Computed values

monoclinic AgBiO₂ in #11 / r2SCAN+rVV10 (remark: without LO-TO splitting) / highest zone-center phonon 570 cm⁻¹
hexagonal LuRe₂ in #194 / r2SCAN (remark: without LO-TO splitting) / highest zone-center phonon 233 cm⁻¹
tetragonal CoAsO₄ in #109 / r2SCAN+U (remark: without LO-TO splitting) / highest zone-center phonon 859 cm⁻¹
hexagonal Sr₃Co(CN)₃ in #176 / r2SCAN (remark: without LO-TO splitting) / highest zone-center phonon 1780 cm⁻¹
cubic CuSbF₆ in #225 / r2SCAN (remark: has imaginary modes; without LO-TO splitting) / highest zone-center phonon 531 cm⁻¹
TiN / r2SCAN (remark: without LO-TO splitting) / highest zone-center phonon 522 cm⁻¹
rhombohedral BiInO₃ in #161 / r2SCAN (remark: without LO-TO splitting) / highest zone-center phonon 619 cm⁻¹
monoclinic InAl₂SnS₆ in #15 / r2SCAN (remark: has imaginary modes; without LO-TO splitting) / highest zone-center phonon 465 cm⁻¹
rhombohedral Mg₂VSbO₆ in #146 / r2SCAN (remark: without LO-TO splitting) / highest zone-center phonon 689 cm⁻¹
monoclinic Mn₆OF₁₁ in #5 / r2SCAN+U (remark: without LO-TO splitting) / highest zone-center phonon 515 cm⁻¹
rhombohedral NiAl₂GeO₆ in #146 / r2SCAN+U (remark: without LO-TO splitting) / highest zone-center phonon 737 cm⁻¹
trigonal ZnMnIrO₆ in #163 / r2SCAN+U (remark: without LO-TO splitting) / highest zone-center phonon 713 cm⁻¹